{"formula": "TaF5 on clean α-Al2O3(0001)", "case": "molecular adsorption, coverage 0.73 nm⁻²", "xc": "r2SCAN+rVV10", "adsorbate charge state from Bader charge analysis (net charge, electron gain negative) [e]": -0.52, "E_vac(after adsorption) − E_vac(before adsorption) [eV]": 0.71}
{"formula": "gaseous HfO(OH)2", "case": "name: dihydroxooxohafnium", "xc": "ωB97M-V//ωB97X-D3(BJ)", "remark": "not checked against measurements", "first vertical ionization energy [eV]": 10.17, "adiabatic IE [eV]": 9.09, "VEA [eV]": 1.16, "adiabatic electron affinity Eea [eV]": 1.27, "anion vertical electron detachment energy (VEDE) [eV]": 1.44}
{"formula": "ligand dissociation step Ni(cyclo[CCHCHCHCH])(CH2CHCH2)(ad) → cyclo[CCHCHCHCH](ad) + Ni(CH2CHCH2)(ad) on the Si-terminated (111) facet of NiSi2", "xc": "rev-vdW-DF2", "remark": "this method puts whole depositions too far uphill", "reaction energy with each species adsorbed separately [eV]": -0.55}
{"formula": "Al3Nb", "sg": "I4/mmm", "case": "substitutional Mg on the Nb site, D0_22 structure", "xc": "r²SCAN", "Ω_rel (supercell size: 256 sites) [Å³]": 5.5, "d_min(defect–Al) [Å]": 2.76, "Bader charge of the Mg defect atom [e]": 1.58}
{"formula": "gaseous ICN", "case": "name: cyanogen iodide", "xc": "B2GP-PLYP-D3(BJ)//ωB97X-D3(BJ)", "remark": "not checked against measurements", "VEA [eV]": 0.03, "adiabatic electron affinity Eea [eV]": 1.58, "anion vertical electron detachment energy (VEDE) [eV]": 3.32}
{"formula": "rutile TiO2 supercell (8 formula units) with 1 Ca substituting for Ti and 2 F for O", "case": "lowest-energy configuration found, relaxed to zero stress, space group P1, parent rutile axes with a ≤ b", "xc": "DFT-LDA", "remark": "not checked against measurements; undoped rutile TiO2 comes out much too soft; includes local shifts around the defects", "average polar displacement of Ti along a [Å]": 0.027, "b component of the average Ti polar displacement [Å]": 0.026, "c component of the average Ti polar displacement [Å]": 0.069}
{"formula": "adsorbed SiBr3Cl on Si-terminated C54-TiSi2(111)", "xc": "r2SCAN+rVV10//rev-vdW-DF2", "remark": "the same calculation in rev-vdW-DF2 missed its lab check on binding energies", "harmonic ΔG_ads at 200 °C, 10 Pa [eV]": 0.83, "harmonic ΔG_ads at 300 °C, 10 Pa [eV]": 1.09, "harmonic ΔG_ads at 400 °C, 10 Pa [eV]": 1.35}
{"formula": "Si(001)–Si4O5N2 interface", "case": "O atom (bonded to 2 Si at 1.63 to 1.65 Å with an angle of 121°; 3.4 Å from the defect's centre; 1.8 Å into the Si from the interface) at a Si dangling bond (backed by three Si, a model of the Pb1 centre) (charge 0; spin moment 1 μB; 1.1 Å into the Si from the interface) in a stack", "xc": "r2SCAN ΔSCF on HSE06 geometries", "remark": "atoms' shifts narrowly missed their lab check; one small model of the interface; the mean of any spin-split line; includes this model's interface dipole", "O 1s binding energy shift relative to the average inside the defect-free amorphous Si4O5N2 [eV]": -1.48}
{"formula": "adsorbate-free Rh(111)", "case": "O atom (in C10H10Co2O4; bonded to C, and to Rh of the surface) of reacted dicobalt hexacarbonyl tert-butylacetylene (split into C10H10Co2O4 (on Rh) and 2 × CO (on Rh)), areal coverage of 1.01 per square nanometer", "xc": "r2SCAN ΔSCF on r2SCAN+rVV10 geometries", "remark": "not checked against measurements; other products may be lower", "core-level O 1s binding-energy shift (relative to O bonded to C in gaseous CCTBA, after adding the adsorbate-free surface's work function) [eV]": -3.62, "initial-state part of the O 1s shift (relative to O bonded to C in gaseous CCTBA, after adding the adsorbate-free surface's work function) [eV]": -0.59, "final-state (screening) part of the O 1s shift (relative to O bonded to C in gaseous CCTBA, after adding the adsorbate-free surface's work function) [eV]": -3.03}
{"formula": "amorphous Zr2Al2O7", "case": "reaction Al-O + NH3 → Al-NH2 + H-O of one molecule with one Al-O bond, at one 1.78 Å bond picked as typical, with the attacked Al bonded to 5 O, and the leaving O to 2 Al and 1 Zr at angles of 95° and 136° to the bond", "xc": "transition-state theory on r2SCAN+rVV10", "remark": "not checked against measurements; a learned potential made the glass; other bonds change too; the search is unsure in glasses with a metal; the attacked bond doesn't fully break; no tunnelling or back reaction", "log10 of the first-order rate constant in s⁻¹ at 400 °C for a molecule adjacent to the bond": 6.5, "log10 of the first-order rate constant in s⁻¹ at 900 °C for a molecule adjacent to the bond": 9.5}
{"formula": "the reaction SiHCl* → SiCl* + H* on Si-terminated HfSi(210) (axes b < c < a)", "xc": "harmonic transition-state theory on rev-vdW-DF2", "remark": "this method missed its lab check on barriers", "200 °C forward rate constant, log10(k/s⁻¹)": 9.0, "300 °C forward rate constant, log10(k/s⁻¹)": 9.8, "400 °C forward rate constant, log10(k/s⁻¹)": 10.3, "300 °C reverse rate constant per site at unit coverages, log10(k/s⁻¹)": 11.3}
{"formula": "silicon substituted for scandium at the coincidence interface of Al3Sc(111) and oxygen-terminated alpha-quartz SiO2(0001)", "case": "one solute per 0.87 nm² of interface, lattice-matched at 3:4 surface cells with a 30° twist, mismatch strain of 1.7% and 1.7% taken up by SiO2", "xc": "RPBE", "remark": "the same calculation in r2SCAN missed its lab check; an idealized interface, with no sites tried inside the SiO2; the partner has distorted; a lower structure may exist; the conductor would break within itself first; the fracture surfaces are metastable; the bare oxygen-rich face may have a lower form", "Rice-Wang change in work of separation per solute atom, solute on the Al3Sc fracture surface (negative if embrittling) [eV]": -0.18}
{"formula": "bare bixbyite Y2O3(111)", "case": "surface Y atom (bonded to 5 O, and to O of the adsorbate; 1.0 Å below the adsorbate-free surface's top heavy atom) beside reacted MoO2Cl2 (split into ClMoO2 (on O and Y) and Cl (on Y)), coverage 0.52 per nm²", "xc": "HSE06 ΔSCF on r2SCAN+rVV10 geometries", "remark": "its lab check passed, but had no case like this; its calibration, in a metal, may not carry over; other products may be lower; less sure for a transition metal in a compound", "Y 3d5/2 binding energy (referenced to the vacuum level of the adsorbate-free surface, calibrated to one measured line) [eV]": 161.35}
{"formula": "Ge0.875Sn0.125 (001) 2x1, clean, fully strained to Ge, in-plane strain −1.9%", "case": "reaction SiH2Cl2(g) → SiHCl2* + H* (dissociative adsorption) at the two atoms of one dimer (bare Ge and bare Ge), periodic surface cell, 2.56 nm²", "xc": "HSE06-D3(BJ)//r2SCAN+rVV10", "remark": "not checked against measurements; one random arrangement of the alloy", "reactant adsorption energy (negative if bound) [eV]": -0.58, "overall reaction energy, from the separated reactants to the product [eV]": -1.76}
{"formula": "interstitial tungsten atom inside an isolated WS2 monolayer (2H polytype) with both in-plane lattice constants reduced by 2%", "xc": "r2SCAN+rVV10", "remark": "the same atoms are lower as another defect; not checked against measurements", "defect formation energy in the neutral charge state, with the W chemical potential set by bcc W [eV]": 6.42, "ΔEf, neutral charge state, W-rich conditions [eV]": 6.42, "ΔEf, neutral charge state, S-rich conditions [eV]": 8.92}
{"formula": "gas-phase reaction Ru(C2H5)Cp(CO)2 + HOSiH2OSiH2OH → Ru(OSiH2OSiH2OH)Cp(CO)2 + C2H6", "case": "second reactant: a molecular model of a pair of neighbouring silanols; surface modeled: silica", "xc": "r2SCAN-D4//ωB97X-D3(BJ)", "remark": "not checked against measurements; a proton relay through the neighboring OH wasn't searched, and can be far lower; a lower saddle may exist", "298 K enthalpy of the transition structure for elementary step 2 of 2 on the singlet PES relative to infinitely separated reactants [kJ/mol]": 134.6}